Calculated properties

Within r2SCAN, the (11-20) surface of RbAlPH in No. 186 (thickness t = 9.9 Å) is found to have a VBM depth below vacuum of 3.57 eV.
Within HSE06, the (11-20) surface of HfZr$_{2}$S$_{6}$ in No. 164 (thickness t = 7.0 Å) is found to have a VBM depth below vacuum of 6.34 eV.
Within MS-B86bl, the (0 0 1) surface of monoclinic germania (thickness t = 9.6 Å) is found to have a VBM depth below vacuum of 7.59 eV.
An atomically thin sheet of WSSe in No. 51 (4L) was studied in HSE06+D3(BJ), where its VBM depth below vacuum equals 5.34 eV.